Within r2SCAN meta-GGA, Pd on La's site in hexagonal La2O3 [P-3m1] (remark: this charge state isn't settled) is found to have a nearest-neighbour Pd–O distance, charge state +3 of 1.93 Å and a palladium displacement from the lattice site in the +3 charge state of 0.67 Å.

the fragmentation of an isolated SnH<sub>2</sub>(AsH<sub>3</sub>) molecule into SnH<sub>2</sub>⁻ and AsH<sub>3</sub> upon electron attachment was studied in B2GP-PLYP-D3(BJ)//ωB97X-D3(BJ) (remark: not checked against measurements), where its minimum energy thermochemically required for the reaction at 0 K equals -0.53 eV.

Within HSE06 on r²SCAN geometries, an In atom (neighbours O at 2.12, 2.13, 2.14, 2.15 and 2.31 Å; nearest metal In at 3.43 Å; 4.74 Å from the defect) at an O vacancy (charge +1; the missing O was bonded to 1 In and 2 Ga; nearest metals In at 1.5 Å, Ga at 1.8 Å, Ga at 3.5 Å, Ga at 3.5 Å and In at 3.5 Å) in amorphous In-Ga-O with In:Ga = 1:1 (remark: a learned potential made the glass; this form is never the stable one in HSE06) is found to have a N<sub>s</sub>↑ − N<sub>s</sub>↓ in the atom's PAW sphere of 0.002 electrons, an α minus β p-electron population in the atom's PAW sphere of 0.001 electrons and a d-orbital spin population in the atom's PAW sphere of 0.001 electrons.

Within r²SCAN on HSE06 geometries, Os<sub>i</sub> in diamond cubic silicon (charge -1, spin 1/2, about D2d symmetry, nucleus: Os with 10 Si at 2.46 to 2.71 Å, part of the defect and with the most spin) (remark: transition-metal guests' couplings missed their lab check; the orbital term is left out, and may be large; the isotropic part lacks core polarization; in a test radical the isotropic part was over 25% off the all-electron value) is found to have a ¹⁸⁹Os anisotropic hyperfine parameter b (A<sub>∥</sub> = a + 2b) of -22.4 MHz.

Within PBEsol on r²SCAN geometries, the anti-phase boundary on the (110) plane in boron arsenide [F-43m] (after sliding sideways from the ideal structure, under 2% compressive biaxial strain in the plane) (remark: not checked against measurements) is found to have a fault energy per unit area of 317 mJ/m².

Within scalar-relativistic LDA, an isolated pair of neutral Zr and Pt atoms (lowest electronic state found, spin-unrestricted) (remark: unlike r2SCAN's) is found to have a net number of unpaired electrons at 0.35 Å of 2 and a net number of unpaired electrons at 0.4 Å of 0.00.

Hg<sub>Ga</sub> in wurtzite gallium nitride (net spin 1 μB at charge 0 and 0 μB at charge -1) was studied in r2SCAN meta-GGA, where its mass-weighted atomic displacement between the relaxed 0 and -1 charge states equals 1.13 amu^½ Å and its ΔR<sub>max</sub> between charge states 0 and -1 equals 0.06 Å.

a freestanding (100)-oriented film of rocksalt MgO (Fm-3m, 8 cation layers thick) (2×2 cell, with 1 × (O added as a peroxide) on each face per 35 Å² cell) was studied in one-shot HSE06 on r²SCAN+rVV10 orbitals and geometries (remark: not checked against measurements), where its γ<sub>surf</sub> (mean of both faces, relative to the crystal and free O2 at 0 K) equals 1.4 J m-2, its energy relative to the bulk rock salt (Fm-3m) phase and free O2 at 0 K equals 190.3 meV per cation, its energy of the peroxide-bearing film minus that of the bare film and the O<sub>2</sub> consumed, per added O equals 0.900 eV and its change in ionization potential relative to the bare film (from the bulk VBM, averaged over both surfaces) equals 1.01 eV.